## LaCu2Sn2 (space group P4/nmm), antimony at the tin position (5-fold site), 12.5% Sb doping
r2SCAN results
D(E) averaged from about 0.4 eV below to about 0.4 eV above EF: 0.303 states/eV per atom

## TiNbGe4 (space group F222), (110) slab, 6.5 Å thick film
PBEsol results
workfunction: 4.44 eV